With r2SCAN, of the electrons alone, at long wavelengths, we obtain for potassium stannate (Pnma) a refraction index of 1.714 and a Δn of 0.124.

Calculations on KLi2BO3 (Amm2) with PBEsol, of the electrons alone, at long wavelengths yield a refraction index of 1.503 and a Δn of 0.033.

Calculations on SnCuLuS3 (Cmcm) with r2SCAN, of the electrons alone, at long wavelengths yield a refraction index of 3.150 and a Δn of 0.238.

Calculations on ScSr2AsO6 (R-3) with PBEsol, of the electrons alone, at long wavelengths yield a refraction index of 2.103 and a Δn of 0.004.

With r2SCAN, of the electrons alone, at long wavelengths, we obtain for CuLuO2 (R-3m) a refraction index of 2.190 and a Δn of 0.177.

With r2SCAN, of the electrons alone, at long wavelengths, we obtain for KNaAl2Te4 (I422) a refraction index of 2.436 and a Δn of 0.282.

Calculations on RuOsSi2 (P21) with r2SCAN, of the electrons alone, at long wavelengths yield a refraction index of 5.130 and a Δn of 0.177.

Calculations on RaSiO3 (Cmc21) with r2SCAN, of the electrons alone, at long wavelengths yield a refraction index of 1.696 and a Δn of 0.021.